DFT results

| Crystal | Theory | Maximum dynamically screened moment of a d shell in the paramagnetic state [μB] | Largest unscreened (instantaneous) d-shell local moment [μB] |
|---|---|---|---|
| infinite-layer SrCuO2 | PBEsol+DMFT | 0.165 | 0.750 |